Calculated properties

With r2SCAN on HSE06 geometries, we obtain for a defect pair of the O vacancy and Zn replacing Ga (VO–ZnGa) in beta-Ga2O3 (defect charge 0, electron spin 1/2, O site with 3 O–Ga bonds averaging 1.91 Å and Ga site with 6 Ga–O bonds averaging 2.00 Å, symmetry approx. C1) (remark: this charge is never the stable one) a net spin magnetization summed over all Ga sites of 0.58 electrons, a net spin magnetization summed over all O sites of 0.36 electrons and a net spin magnetization summed over all Zn sites of 0.06 electrons. With r2SCAN on HSE06 geometries, we obtain for a defect pair of Si replacing Ga and Li replacing Ga (SiGa–LiGa) in GaN (q = 0, S = 1/2, approximate Cs symmetry) a net spin magnetization summed over all Ga sites of -0.02 electrons, a net spin magnetization summed over all Li sites of 0.02 electrons, a net spin magnetization summed over all N sites of 1.01 electrons and a net spin magnetization summed over all Si sites of 0.00 electrons.